First-principles data

Mg₈MoSn₇Sb₁₅I in P1, No. 1 (element: Sn) was studied in r²SCAN+rVV10, where its site-to-site spread in ¹¹⁹Sn isomer shift (δ_max − δ_min) equals 0.54 mm/s and its ¹¹⁹Sn Mössbauer quadrupole splitting ΔE_Q equals 0.86 mm/s.